Formula, Space group, System, Theory, Remark, Result
MoIr₃, P6₃/mmc, -, r2SCAN + Boltzmann transport, this method missed its lab check, electron-phonon resistivity at 673 K along [100] 35.6 μΩ-cm; phonon-limited electrical resistivity along c at 673 K 34.0 μΩ-cm; orientationally averaged phonon-limited resistivity at 673 K 35.1 μΩ-cm
N_O defect at the head-to-tail 90° (011) domain wall in Pca21 HfO₂, -, "a twin that exchanges b and c, by the operation (a,c,b), charge -1, defect at (0.25, 0.75, 0.75) of the non-polar parent's cell, 3-fold O site, one defect per 74 Å² of wall, wall moving with oxygen staying in its cation tetrahedron", r2SCAN on r2SCAN+rVV10 geometries, not checked against measurements, intrinsic domain-wall motion barrier (no defect) for the same wall area 0.064 eV
"SiO₂(101) (α-cristobalite, 4.9 F/nm²)", -, "etch step (*O)2SiF2 + H2O(g) → (*O)SiF2(OH) + *OH (H2O breaking the Si-O back bond; once the site has reacted with 1 HF), 1.63 nm² cell", HSE06-D3(BJ)//r2SCAN+rVV10 with a CCSD(T) cluster correction, r2SCAN+rVV10 missed its lab check on barriers; a lower path may exist, "E(TS) − E(adsorbed reactants) 1.34 eV; ΔE‡ measured from the separated reactants 1.12 eV; backward activation energy Ea,b 1.05 eV; overall reaction barrier, taken as the greatest climb from any state to one after it 1.34 eV"
isolated C⁰–Ti⁰ atom pair, -, "lowest electronic state found, classical scattering by the repulsive part of the potential, by centre-of-mass energy", scalar-relativistic ωB97M-V, not checked against measurements, momentum-transfer cross section at 100 eV 1.89 Å²; momentum-transfer cross section at 300 eV 1.10 Å²; momentum-transfer cross section at 1000 eV 0.475 Å²; momentum-transfer cross section at 3000 eV 0.188 Å²
amorphous Si₃N₄ with 4.3×10¹⁴ cm⁻² NH₂ and 4.3×10¹⁴ cm⁻² NH, -, "RuO4 adsorbed on a full inhibitor layer of acetylacetone (enol) (bound by Hacac + NH2* → C5H7O2* + NH3; 3.4 per nm²), less one molecule per cell,, 1.16 nm² cell", transition-state theory on r2SCAN+rVV10, not checked against measurements; one patch of a glass that a learned potential made; the slab has a lower form; with estimated vibrations, activation energy for molecular desorption from the Arrhenius equation at 250 °C 0.51 eV; log10 of the attempt frequency for molecular desorption in s⁻¹ at 250 °C 15.4; log10 of the first-order rate constant for molecular desorption in s⁻¹ at 150 °C 9.2; log10 of the first-order rate constant for molecular desorption in s⁻¹ at 250 °C 10.4; log10 of the first-order rate constant for molecular desorption in s⁻¹ at 350 °C 11.2
"thermal ALD of iridium films on Ir(111) from Ir(CH₂CHCH₂)₃, with H₂O as the second reactant", -, "doses: 10 Pa for 2 s then 100 Pa for 10 s, with 5 s purges", a mean-field microkinetic model on optB88-vdW//rev-vdW-DF2 (worse than guessing on published processes), "this model missed its lab check; the precursor already loosens a ligand as it lands; the model has no sink for the precursor's carbon, so any that stays limits growth; self-limited growth, with solid C favoured", net Ir atom uptake per ALD cycle at 200 °C 1.1 atoms/nm²
polar orthorhombic Hf₀.₅Zr₀.₅O₂ (space group Pca2_1) with 6.25% of the cations replaced by Al and 6.25% by Ta, -, "stress-free, one quasi-random Hf14Zr14Al2Ta2O64 cell", r2SCAN, -, average low-frequency dielectric constant at constant strain 24.8; static relative permittivity εr along the long axis a at constant strain 20.1; εb at fixed strain (static) 27.2; static dielectric constant along the polar c axis at fixed strain 27.0
the gas-phase dissociation WOBr4 → WBr4 + O, -, -, B2GP-PLYP-D3(BJ)//ωB97X-D3(BJ), not checked against measurements, ΔE_diss(0 K) 6.21 eV
gaseous Ge(SH)2, -, name: bis(sulfanyl)germanium, binary-encounter-Bethe (BEB) theory on Hartree-Fock orbitals with an ωB97M-V threshold, not checked against measurements, total electron-impact ionization cross section at the peak 11.7 Å²; incident electron energy at maximum ionization cross section 58 eV
RhAl, Pm-3m, "free-standing 0.44 nm diameter [111] nanowire, 6 atoms per repeat, as Al3Rh3", PBEsol on rescaled r2SCAN geometries, "its moments gain little, and may vanish with more k-points", largest local magnetic moment on any atom 0.22 Bohr magnetons; minimum local magnetic moment (negative if antiparallel to the largest) 0.01 Bohr magnetons; signed sum of atomic magnetic moments in the 6-atom cell 0.69 Bohr magnetons
elementary step SiF₃N(CH₃)₂* + * → SiF₂N(CH₃)₂* + F* on NbSi₂(10-12) with Si termination, -, -, RPBE//rev-vdW-DF2, not checked against measurements, ΔE of reaction with adsorbates at infinite separation -0.50 eV
(110) surface of germanium with every outermost atom terminated by a single hydrogen atom, -, "etch step (*Ge)(*GeH)2GeH + HF(g) → (*Ge)(*GeH)GeHF + *GeH2 (HF breaking the Ge-Ge chain bond), 1.36 nm² cell", r2SCAN+rVV10, -, Ge-F distance at the transition state (a bond that the reaction forms) 2.07 Å; Ge-H distance at the transition state (a bond that the reaction forms) 1.85 Å; scissile F–H bond length in the transition structure 1.09 Å; TS bond distance of the Ge–Ge bond cleaved in the reaction 3.20 Å; TS imaginary frequency (lower bound) 409 cm-1
HCOO(ads) on Ru(0001) with an initial EtCp coverage of 1.9 per nm², -, 1.59 nm² cell, rev-vdW-DF2, -, nearest-neighbour O_ads–Ru_surf distance 2.14 Å; longest O-C bond length in the adsorbate 1.27 Å; C-H bond length of the adsorbed species 1.11 Å
amorphous ZrO₂ sandwiched between TiN(001) electrodes, -, Zr atom (bonded to 5 O at 2.05 to 2.14 Å and 1 N at 2.13 Å; 2.1 Å into the amorphous ZrO2 from the electrode's outer plane) in a stack, LAK ΔSCF on r2SCAN geometries, "atoms' shifts narrowly missed their lab check; one small model of the interface; the stack has a lower, rebuilt form; a final state screened by an electron from the metal, up to 1 eV under the poorly screened one; the oxide's binding energies are probably too high", "ΔBE (Zr 3d, Fermi-referenced solid minus vacuum-referenced ZrF₄ gas) -9.90 eV"
cleavage of the ZrCl₂–Cl bond in gas-phase ZrCl₃, -, -, B2GP-PLYP-D3(BJ)//ωB97X-D3(BJ), not checked against measurements, ΔE_diss(0 K) 5.29 eV
Se vacancy near the interface of amorphous HfO2 on monolayer WSe2, -, "1.6 Å into the monolayer WSe2 from interface 1, at a site bonded to 3 W", r2SCAN+rVV10, one site in one model; shallow levels aren't counted, ground-state charge for an electron chemical potential at the VBM of monolayer WSe₂ 0.00 e; stable charge state with the Fermi level at the conduction band minimum of monolayer WSe₂ -1 e